Simulation summary

Within r2SCAN+U, triclinic CrK4O4 (P-1, No. 2) is found to have a mean Bader charge (K) of 0.82 e, a mean Bader charge (Cr) of 1.91 e and a mean Bader charge (O) of -1.30 e. orthorhombic PdFr2S2 (Immm, No. 71) was studied in r2SCAN+rVV10, where its mean Bader charge (Fr) equals 0.78 e, its mean Bader charge (Pd) equals 0.22 e and its mean Bader charge (S) equals -0.89 e. monoclinic C2H8Cl2CoN4S2 (Cc, No. 9) was studied in r2SCAN+rVV10, where its mean Bader charge (Co) equals 1.04 e, its mean Bader charge (C) equals 1.05 e, its mean Bader charge (N) equals -1.30 e, its mean Bader charge (H) equals 0.48 e, its mean Bader charge (S) equals -0.18 e and its mean Bader charge (Cl) equals -0.68 e. monoclinic V2CrTe4 (Cm, No. 8) was studied in r²SCAN, where its mean Bader charge (Cr) equals 0.98 e, its mean Bader charge (V) equals 1.12 e and its mean Bader charge (Te) equals -0.81 e. Within r²SCAN, Cs2CO3 (P21/c) is found to have a mean Bader charge (Cs) of 0.88 e, a mean Bader charge (C) of 2.28 e and a mean Bader charge (O) of -1.35 e. Within r²SCAN, monoclinic Pt6BBi2 (C2/m, No. 12) is found to have a mean Bader charge (Pt) of -0.40 e, a mean Bader charge (B) of 0.42 e and a mean Bader charge (Bi) of 0.98 e. Within r2SCAN+rVV10, orthorhombic Ba4PS2 (Cmcm, No. 63) is found to have a mean Bader charge (Ba) of 1.27 e, a mean Bader charge (P) of -1.94 e and a mean Bader charge (S) of -1.49 e. Cs6Br5 (C2/m) was studied in r2SCAN+rVV10, where its mean Bader charge (Cs) equals 0.77 e and its mean Bader charge (Br) equals -0.85 e. orthorhombic Ga2Rh3Ni3 (Pmmm, No. 47) was studied in r²SCAN, where its mean Bader charge (Ni) equals 0.11 e, its mean Bader charge (Rh) equals -0.51 e and its mean Bader charge (Ga) equals 0.60 e. tetragonal Rh4MgSi6 (I-42m, No. 121) was studied in r²SCAN, where its mean Bader charge (Mg) equals 1.64 e, its mean Bader charge (Rh) equals -1.38 e and its mean Bader charge (Si) equals 0.65 e. Within r²SCAN, orthorhombic Ca9Sr3Ba2 (Immm, No. 71) is found to have a mean Bader charge (Ba) of 0.69 e, a mean Bader charge (Sr) of 0.57 e and a mean Bader charge (Ca) of -0.34 e. Within r²SCAN, orthorhombic NbCr3Cu2S8 (Pmna, No. 53) is found to have a mean Bader charge (Cu) of 0.62 e, a mean Bader charge (Cr) of 1.39 e, a mean Bader charge (Nb) of 2.05 e and a mean Bader charge (S) of -0.93 e. InGe2TaO8 (I-4m2) was studied in r²SCAN, where its mean Bader charge (In) equals 2.10 e, its mean Bader charge (Ge) equals 2.47 e, its mean Bader charge (Ta) equals 3.10 e and its mean Bader charge (O) equals -1.27 e. orthorhombic ScGe (Cmcm, No. 63) was studied in r²SCAN, where its mean Bader charge (Sc) equals 1.48 e and its mean Bader charge (Ge) equals -1.48 e. Within r2SCAN+rVV10, monoclinic InBeRbCl4 (P2_1/m, No. 11) is found to have a mean Bader charge (Rb) of 0.86 e, a mean Bader charge (Be) of 1.72 e, a mean Bader charge (In) of 0.82 e and a mean Bader charge (Cl) of -0.85 e. Within r²SCAN, tetragonal AlLaSi (I4_1md, No. 109) is found to have a mean Bader charge (La) of 1.35 e, a mean Bader charge (Al) of 0.99 e and a mean Bader charge (Si) of -2.34 e.